Simulation summary

Compound	Symmetry	Method	Remark	Energy of mixing from ScPd4ZnGa2 and ScPd4ZnIn2 in the Immm structure [meV/atom]
Sc₂Pd₈Zn₂In₃Ga	Immm, orthorhombic	optB88-vdW	doubtful: it includes the strain energy of another functional's geometry	5.130